With DFT-LDA, we obtain for Mn3Co3Pt2 (P4mm) (-1% biaxial strain in the (001) plane) (remark: not the ground state) a net magnetic moment μ of 1.97 μ_B/atom.

With DFT (PBEsol), we obtain for Cu3Rh (Cmme) (on the lattice of CoCu3) a calculated VBM–CBM gap of 0.00 eV.

With hybrid DFT (HSE06), we obtain for PbGe2Se3 (Immm) a calculated VBM–CBM gap of 0.19 eV.

Calculations on BaPbSn2O6 (P4/mmm) (P4/mmm order with 33% unlike pairs) with HSE06@PBE yield a calculated VBM–CBM gap of 2.40 eV.

With LDA (VWN), we obtain for WTaTe4 (P-6m2) a calculated VBM–CBM gap of 0.00 eV.

Calculations on MgGeN2 (R-3m) with PET-OMat-S (machine-learned potential) yield an enthalpy of formation of -0.38 eV atom⁻¹.

With GFN1-xTB (tight binding), we obtain for MoWS2Se2 (P3m1) a volume per atom of 18.2 Å³/atom.

Calculations on Al3InP4 (Amm2) (+0.75% uniaxial strain along [100]) with GFN1-xTB (tight binding) yield an energy difference ΔE with respect to the unstrained lattice of 0.351 meV atom⁻¹ and a stress along the uniaxial loading direction (positive for tension) of 0.633 GPa.